DFT results

When Ti4AuSiC2 [P-6m2] is calculated with DFT (r2SCAN), the plasma frequency is 2.92 eV, the rms Fermi velocity is 2.76 ×10⁵ m/s, the resistivity times mean free path is 18.7 ×10⁻¹⁶ Ω m², the lowest plasma frequency is 2.40 eV, the highest plasma frequency is 3.14 eV and the resistivity times mean free path along best axis is 16.7 ×10⁻¹⁶ Ω m².
We ran DFT (r2SCAN) on Sc4AuS2 [Cmcm] and found that its plasma frequency is 2.46 eV, its rms Fermi velocity is 3.24 ×10⁵ m/s, its resistivity times mean free path is 28.9 ×10⁻¹⁶ Ω m², its lowest plasma frequency is 1.60 eV, its highest plasma frequency is 3.45 eV and its resistivity times mean free path along best axis is 16.5 ×10⁻¹⁶ Ω m².
When SrLa2Mg [P4mm] is calculated with DFT (r2SCAN), the plasma frequency is 2.73 eV, the rms Fermi velocity is 3.24 ×10⁵ m/s, the resistivity times mean free path is 22.7 ×10⁻¹⁶ Ω m², the lowest plasma frequency is 2.71 eV, the highest plasma frequency is 2.74 eV and the resistivity times mean free path along best axis is 22.4 ×10⁻¹⁶ Ω m².
When ikunolite (Bi4S3) is calculated with r2SCAN+rVV10, the plasma frequency is 1.61 eV, the rms Fermi velocity is 4.85 ×10⁵ m/s, the resistivity times mean free path is 97.5 ×10⁻¹⁶ Ω m², the lowest plasma frequency is 0.88 eV, the highest plasma frequency is 1.87 eV and the resistivity times mean free path along best axis is 72.7 ×10⁻¹⁶ Ω m².
When Ti3Mn [Immm] is calculated with DFT (r2SCAN), the plasma frequency is 3.87 eV, the rms Fermi velocity is 3.66 ×10⁵ m/s, the resistivity times mean free path is 12.9 ×10⁻¹⁶ Ω m², the lowest plasma frequency is 3.44 eV, the highest plasma frequency is 4.38 eV and the resistivity times mean free path along best axis is 9.90 ×10⁻¹⁶ Ω m².
When Ti6Fe5Cu [Immm] is calculated with DFT (r2SCAN), the plasma frequency is 4.08 eV, the rms Fermi velocity is 3.41 ×10⁵ m/s, the resistivity times mean free path is 11.9 ×10⁻¹⁶ Ω m², the lowest plasma frequency is 3.80 eV, the highest plasma frequency is 4.54 eV and the resistivity times mean free path along best axis is 9.85 ×10⁻¹⁶ Ω m².
When Y2ZrZn6 [P6/mmm] is calculated with DFT (r2SCAN), the plasma frequency is 4.32 eV, the rms Fermi velocity is 5.29 ×10⁵ m/s, the resistivity times mean free path is 14.6 ×10⁻¹⁶ Ω m², the lowest plasma frequency is 3.48 eV, the highest plasma frequency is 5.63 eV and the resistivity times mean free path along best axis is 8.13 ×10⁻¹⁶ Ω m².
We ran DFT (r2SCAN) on Y2Ni3RuP4 [P-4m2] and found that its plasma frequency is 3.05 eV, its rms Fermi velocity is 4.83 ×10⁵ m/s, its resistivity times mean free path is 27.6 ×10⁻¹⁶ Ω m², its lowest plasma frequency is 2.58 eV, its highest plasma frequency is 3.27 eV and its resistivity times mean free path along best axis is 23.7 ×10⁻¹⁶ Ω m².